LDA predicts that tetragonal Na$_{4}$SrCaV$_{8}$O$_{24}$ in #89 (remark: doubtful: it includes the strain energy of another functional's geometry) has an excess enthalpy over a mechanical mixture of P4/nbm Na$_{2}$SrV$_{4}$O$_{12}$ and P4/nbm Na$_{2}$CaV$_{4}$O$_{12}$ of 0.810 meV/atom.